Simulation summary

r2SCAN+D3(BJ) run on MoZr₃S₄Se₂Te₂ in P1 finished: density = 5.245 g/cm3, mean nearest-neighbour (NN) spacing = 2.574 Å, cell parameter a = 6.794 Å, unit-cell parameter b = 7.162 Å, length of lattice vector c = 7.176 Å, average distance from Mo to its 6 nearest neighbors = 2.597 Å